First-principles data

- CaPb3I8 in R-3m: r2SCAN+rVV10 calculated band gap 2.67 eV